First-principles data

r²SCAN and r²SCAN+rVV10 run on tetragonal CdMoTeO6 (P-42_1m, no. 113) (remark: signs depend on the cell's orientation) finished: purely electronic Pockels coefficient r41 = -1.20 pm/V, purely electronic Pockels coefficient r63 = -0.97 pm/V
r²SCAN+rVV10 run on monoclinic K3Y2ScS6 (C2/m, no. 12), at 300 kelvin finished: lattice thermal conductivity = 4.0 W/(m·K), lattice thermal conductivity without isotope scattering = 4.1 W/(m·K), κ_ph with boundary scattering for 100 nm grains = 2.9 W/(m·K), phonon thermal diffusivity = 2.6 mm²/s, isochoric volumetric heat capacity = 1.57 MJ/(m³ K), heat-capacity-weighted anharmonic phonon linewidth as a percentage of frequency = 1.3